Calculated properties

LiScCuAl (F-43m); MS2; volume: 15.0 Å³/atom